amorphous In-Ga-Zn oxide (In:Ga:Zn = 1:4:1), O atom (bonded to 3 Ga; 3.66 Å from the defect) at an O vacancy holding two H (charge +2; as one H on metal and a hydroxyl; the missing O was bonded to 3 Ga and 1 Zn; nearest metals Ga at 1.8 Å, Ga at 2.0 Å, Ga at 2.4 Å, Zn at 2.7 Å and Ga at 3.5 Å) | HSE06 on r2SCAN geometries (remark: such values missed their lab check; a learned potential made the glass) | ¹⁷O C_Q 4.98 MHz
amorphous oxide of In and Ga in the atomic ratio 1:5, O atom (bonded to 3 Ga; 3.73 Å from the defect) at an O vacancy (charge +2; the missing O was bonded to 3 Ga; nearest metals Ga at 2.1 Å, Ga at 2.4 Å, Ga at 3.0 Å, Ga at 3.1 Å and Ga at 3.6 Å) | LAK on r2SCAN geometries (remark: such values missed their lab check; a learned potential made the glass; includes a lasting rearrangement of the glass) | ¹⁷O C_Q 4.69 MHz
amorphous In-Ga-Zn oxide (In:Ga:Zn = 2:1:3), O atom (bonded to 3 In; 3.64 Å from the defect) at interstitial H (charge -1; as a hydroxyl; nearest metals Ga at 2.3 Å, In at 2.7 Å, Zn at 2.7 Å, In at 2.9 Å and In at 3.0 Å) | HSE06 on r2SCAN geometries (remark: such values missed their lab check; a learned potential made the glass; the structure isn't a minimum in HSE06; it may ionize in a larger cell; metals trap two of the electrons, and in HSE06 such forms are almost never as stable as charge +1; the sign means little, as η is near 1) | ¹⁷O C_Q -4.57 MHz
amorphous oxide of Ga and Zn in the atomic ratio 1:2, O atom (bonded to 1 Ga and 2 Zn; 2.55 Å from the defect) at an O vacancy holding one H (charge -1; as H on metal; the missing O was bonded to 3 Ga; nearest metals Ga at 1.5 Å, Ga at 1.9 Å, Ga at 2.0 Å, Zn at 2.5 Å and Zn at 3.4 Å) | HSE06 on r2SCAN geometries (remark: such values missed their lab check; a learned potential made the glass; it may ionize in a larger cell; metals trap two of the electrons, and in HSE06 such forms are almost never as stable as charge +1) | ¹⁷O C_Q 5.13 MHz